With DFT-r2SCAN, we obtain for the (0001) surface plane of Ti₂Bi₂O₇ in #144 (remark: perhaps lowered by a distortion) a surface energy of 0.8 J/m2. With DFT-r2SCAN, we obtain for the (010) surface plane of NbBiO₄ in #13 a surface energy of 0.6 J/m2.